* Hf2N2Se (space group P6_3/mmc), biaxially strained by +1.5% in the (0001) plane: HSE06 calculated smallest direct gap 2.676 eV, energy relative to the unstrained cell 7.341 meV/atom, mean in-plane stress, positive in tension 5.121 GPa